First-principles data

1. gaseous GeFI3, name: fluorotriiodogermane: G0W0@ωB97X-D3(BJ)//ωB97X-D3(BJ) (remark: not checked against measurements) vertical ionization energy from occupied level 9 (counted from the HOMO, degenerate levels as one) 21.7 eV, vertical ionization energy from occupied level 10 (counted from the HOMO, degenerate levels as one) 22.8 eV, vertical ionization energy from occupied level 11 (counted from the HOMO, degenerate levels as one) 36.2 eV
2. gaseous SiH3(SiMe3), name: (trimethylsilyl)silane: G0W0@ωB97X-D3(BJ)//ωB97X-D3(BJ) (remark: not checked against measurements) vertical ionization energy from occupied level 9 (counted from the HOMO, degenerate levels as one) 22.2 eV, vertical ionization energy from occupied level 10 (counted from the HOMO, degenerate levels as one) 23.0 eV